r2SCAN+rVV10 gives Si-substituted Pca2₁ ZrO₂, 6.25% of cation sites (Zr₃₀Si₂O₆₄ SQS supercell, one configuration, matched to the polar phase's (111) plane at -2% biaxial strain, own lowest-energy orientation) (remark: the best-oriented polar phase is strongly distorted) an effective coordination number (ECN) of Si of 4.9, an average bond distance of Si to its bonded neighbors of 1.734 Å, an effective coordination number (ECN) of Zr of 6.4, an average bond distance of Zr to its bonded neighbors of 2.119 Å, an effective coordination number (ECN) of O of 3.0 and an average bond distance of O to its bonded neighbors of 2.074 Å.

r2SCAN+rVV10 gives Si-doped t-HfO₂ (P42/nmc, 6.25% Si on cation sites) (Hf₃₀Si₂O₆₄ SQS supercell, one configuration, matched to the polar phase's (001) plane at +1% biaxial strain, own lowest-energy orientation) (remark: the tetragonal cell is distorted, and is tetragonal only on average) an effective coordination number (ECN) of Si of 4.0, an average bond distance of Si to its bonded neighbors of 1.668 Å, an effective coordination number (ECN) of Hf of 6.3, an average bond distance of Hf to its bonded neighbors of 2.118 Å, an effective coordination number (ECN) of O of 2.9 and an average bond distance of O to its bonded neighbors of 2.063 Å.